An O atom (bonded to 1 In, 1 Ga and 1 Zn; 2.65 Å from the defect) at an O vacancy holding two H (charge +2; as one H on metal and a hydroxyl; the missing O was bonded to 1 In, 1 Ga and 2 Zn; nearest metals Ga at 1.9 Å, Zn at 2.1 Å, Zn at 2.5 Å, In at 2.6 Å and Ga at 3.5 Å) in InGaZnO$_4$ quenched into the amorphous state at 3 K ps⁻¹ was studied in HSE06 on r2SCAN geometries (remark: such values missed their lab check; a learned potential made the glass; includes a lasting rearrangement of the glass), where its quadrupole coupling C_Q of ¹⁷O equals 6.38 MHz.
Within DFT-r2SCAN, an O atom (bonded to 2 In and 1 Zn; 3.54 Å from the defect) at an O vacancy (charge 0; the missing O was bonded to 1 In, 2 Ga and 1 Zn; nearest metals Ga at 1.5 Å, In at 1.9 Å, Zn at 2.0 Å, Ga at 2.4 Å and In at 3.2 Å) in non-crystalline In–Ga–Zn oxide with [In]:[Ga]:[Zn] = 2:1:3 (remark: such values missed their lab check; a learned potential made the glass) is found to have a quadrupole coupling C_Q of ¹⁷O of -4.30 MHz and a field-gradient asymmetry η of 0.85.
An O atom (neighbours In at 2.08 Å (which has 5 O), In at 2.21 Å (6 O), In at 2.28 Å (6 O), In at 2.61 Å (5 O); 3.07 Å from the defect) at an O vacancy holding one H (charge +1; as H on metal; the missing O was bonded to 3 In; nearest metals In at 2.1 Å, In at 2.3 Å, In at 2.5 Å, In at 3.1 Å and In at 3.2 Å) in amorphous indium zinc oxide with an atomic In:Zn ratio of 5:1 was studied in HSE06 on r2SCAN geometries (remark: such values missed their lab check; a learned potential made the glass), where its quadrupole coupling C_Q of ¹⁷O equals -1.76 MHz and its field-gradient asymmetry η equals 0.72.
An O atom (bonded to 3 In and 1 Ga; 3.34 Å from the defect) at interstitial H (charge +1; as a hydroxyl; nearest metals Ga at 2.5 Å, Ga at 2.6 Å, In at 2.7 Å, In at 3.0 Å and In at 3.0 Å) in amorphous In-Ga oxide (In:Ga = 1:1) was studied in HSE06 on r2SCAN geometries (remark: such values missed their lab check; a learned potential made the glass), where its quadrupole coupling C_Q of ¹⁷O equals 2.70 MHz.
An O atom (bonded to 1 In and 3 Ga; to 2 In and 2 Ga without the defect; 2.14 Å from the defect) at an O vacancy (charge +2; the missing O was bonded to 1 In and 2 Ga; nearest metals In at 1.8 Å, Ga at 1.9 Å, Ga at 2.2 Å, Ga at 3.5 Å and Zn at 3.7 Å) in non-crystalline In–Ga–Zn oxide with [In]:[Ga]:[Zn] = 1:2:1 was studied in LAK on r2SCAN geometries (remark: such values missed their lab check; a learned potential made the glass; includes a lasting rearrangement of the glass), where its quadrupole coupling C_Q of ¹⁷O equals 2.85 MHz.
An O atom (bonded to 2 In and 2 Ga; 3.29 Å from the defect) at interstitial H (charge -1; as H on metal; nearest metals In at 1.8 Å, In at 2.1 Å, Zn at 2.2 Å, Zn at 2.8 Å and Ga at 3.0 Å) in non-crystalline In–Ga–Zn oxide with [In]:[Ga]:[Zn] = 4:1:1 was studied in DFT-r2SCAN (remark: such values missed their lab check; a learned potential made the glass; the structure isn't a minimum in HSE06; usually not the lowest form at this charge), where its quadrupole coupling C_Q of ¹⁷O equals -2.61 MHz and its field-gradient asymmetry η equals 0.18.
Within DFT-r2SCAN, an O atom (bonded to 3 Ga; 3.46 Å from the defect) at interstitial H (charge -1; as a hydroxyl; nearest metals Ga at 2.4 Å, Ga at 2.7 Å, Ga at 2.8 Å, Ga at 2.9 Å and Ga at 3.1 Å) in amorphous Ga2O3 (remark: such values missed their lab check; a learned potential made the glass; metals trap two of the electrons, and in HSE06 such forms are almost never as stable as charge +1) is found to have a quadrupole coupling C_Q of ¹⁷O of 4.19 MHz and a field-gradient asymmetry η of 0.45.
Within DFT-r2SCAN, an O atom (bonded to 3 In and 1 Zn at 2.01 to 2.27 Å) in non-crystalline In–Ga–Zn oxide with [In]:[Ga]:[Zn] = 2:3:1 (pristine structure from quench run 1) (remark: such values missed their lab check; a learned potential made the glass) is found to have a quadrupole coupling C_Q of ¹⁷O of -1.77 MHz and a field-gradient asymmetry η of 0.46.
Within DFT-r2SCAN, an O atom (bonded to 4 In; 3.13 Å from the defect) at an O vacancy holding one H (charge -1; as H on metal; the missing O was bonded to 4 In; nearest metals In at 2.2 Å, In at 2.2 Å, In at 2.2 Å, In at 2.3 Å and In at 3.6 Å) in amorphous In-Ga-Zn oxide (In:Ga:Zn = 10:1:1) (remark: such values missed their lab check; a learned potential made the glass; it may ionize in a larger cell; metals trap two of the electrons, and in HSE06 such forms are almost never as stable as charge +1; the sign means little, as η is near 1) is found to have a quadrupole coupling C_Q of ¹⁷O of 1.56 MHz and a field-gradient asymmetry η of 0.96.
An O atom (bonded to 2 In and 1 Zn; 3.39 Å from the defect) at interstitial H (charge -1; as H on metal; nearest metals In at 2.0 Å, In at 2.0 Å, In at 2.3 Å, Zn at 3.0 Å and Zn at 3.0 Å) in non-crystalline In–Ga–Zn oxide with [In]:[Ga]:[Zn] = 4:2:3 was studied in LAK on r2SCAN geometries (remark: such values missed their lab check; a learned potential made the glass; usually not the lowest form at this charge; includes a lasting rearrangement of the glass), where its quadrupole coupling C_Q of ¹⁷O equals 5.37 MHz.
An O atom (bonded to 2 In and 1 Ga; 2.24 Å from the defect) at interstitial H (charge +1; as a hydroxyl; nearest metals In at 2.6 Å, In at 2.6 Å, In at 2.9 Å, In at 3.2 Å and Ga at 3.4 Å) in amorphous indium gallium oxide with an atomic In:Ga ratio of 2:1 was studied in HSE06 on r2SCAN geometries (remark: such values missed their lab check; a learned potential made the glass), where its quadrupole coupling C_Q of ¹⁷O equals 4.54 MHz.
Within DFT-r2SCAN, an O atom (neighbours Ga at 1.95 Å (which has 4 O), Zn at 1.99 Å (4 O), Zn at 2.14 Å (4 O), Zn at 2.15 Å (3 O); 2.77 Å from the defect) at an O vacancy holding one H (charge -1; as H on metal; the missing O was bonded to 2 Ga and 2 Zn; nearest metals Ga at 1.8 Å, Zn at 2.6 Å, Zn at 2.8 Å, Zn at 3.3 Å and Zn at 3.4 Å) in amorphous Ga-Zn oxide (Ga:Zn = 1:2) (remark: such values missed their lab check; a learned potential made the glass; metals trap two of the electrons, and in HSE06 such forms are almost never as stable as charge +1; includes a lasting rearrangement of the glass) is found to have a quadrupole coupling C_Q of ¹⁷O of -2.92 MHz and a field-gradient asymmetry η of 0.79.